DFT results

r2SCAN gives Sc7S (Cmcm) an EFG Vzz (S) of -2.38 ×10²¹ V/m², an asymmetry parameter η of the S EFG tensor of 0.29, a S quadrupolar coupling magnitude of 4.00 MHz and a highest S NQR frequency of 2.03 MHz.